{"formula": "P21/c monoclinic phase of ZrO2 with Sc dopants on 9.38% of cation sites and V co-dopants on 9.38%", "case": "zero external stress, random alloy modelled by one Zr26Sc3V3O64 SQS", "xc": "r²SCAN+rVV10", "effective coordination number of O": 3.1, "mean bond length of O [Å]": 2.080}